DFT results

1. SiGe₃N₄O₂ in P1, #1, neutral point defect Va_O (next to 2 Ge), supercell of 30 atoms: HSE06@PBE calculated widest gap near the Fermi level 4.227 eV, calculated gap between filled and empty levels 4.227 eV
2. CaCo2As2, (101) film, about 11 Å thick (on the ordered crystal's own axes), with Sb for the outermost As: DFT (PBE) (remark: doubtful: the cell isn't fully relaxed) calculated band gap 0.00 eV
3. NbSSe in R3m, #160: PBE+D3(BJ) density of states within about 0.2 eV of the Fermi level 0.886 states/eV per atom, mean Fermi velocity 2.316 10⁵ m/s
4. wurtzite CdSe in P6₃mc, #186, (101̄0) surface, d_slab = 7.6 Å: MS2 calculated band gap 1.60 eV [observed: bulk CdSe (wurtzite, P63mc): band gap = 1.73 eV (at Γ)]
5. FeB-type ZrSi, (001) surface, d_slab = 10.6 Å: DFT (PBEsol) surface energy 2.53 J/m²
6. Y₂PCl₃ in P4/mmm, #123, point defect S_P, 1 out of 4: DFT-LDA density of states within about 0.4 eV of the Fermi level 0.148 states/eV per atom
7. LiAlS₂ in R3m, #160, (112̄0) surface, d_slab = 5.7 Å: HSE06@PBE calculated band gap 3.11 eV
8. Cr₅Te₈ in P3̄m1, #164: r2SCAN meta-GGA density of states within about 0.4 eV of the Fermi level 0.341 states/eV per atom, spin polarisation near the Fermi level 58.92 %, largest spin moment on one atom 3.417 μB
9. LuNi₂B₂C in I4/mmm, #139, neutral point defect Va_B, supercell of 30 atoms: DFT (PBE) density of states within about 0.4 eV of the Fermi level 0.292 states/eV per atom
10. rock-salt InN, (001) surface, d_slab = 4.7 Å: DFT (PBEsol) surface energy 0.92 J/m²
11. HfVS₄ in C2/m, #12, 2D sheet, 2-layer stack: r2SCAN+D3(BJ) density of states within about 0.2 eV of the Fermi level 0.292 states/eV per atom, spin polarisation near the Fermi level 93.35 %, largest spin moment on one atom 1.116 μB
12. CaMnFeP₂ in I4̄m2, #119, (100) surface, d_slab = 5.7 Å: DFT (PBEsol) (remark: doubtful) work function 4.09 eV
13. Sc2InAl2N5 in Cm: vdW-DF-cx (remark: doubtful: it includes the strain energy of another functional's geometry) formation energy -1.48 eV per atom
14. MgCdSTe in P3m1, #156, point defect Cu_Mg, +1% biaxial strain in the (0001) plane (indexed on the ordered cell), 1 in 9: HSE03 calculated widest gap near the Fermi level 0.625 eV, calculated gap between filled and empty levels 0.330 eV, largest spin moment on one atom 0.272 μB
15. LiAgTa₂O₆ in R3, #146, point defect Cd_Ag, 1 out of 4: DFT (PBEsol) (remark: doubtful) substitution energy -0.36 eV
16. CsSbF₆ in R3̄, #148, (112̄0) surface, d_slab = 3.8 Å: HSE06@PBE ionization potential 11.15 eV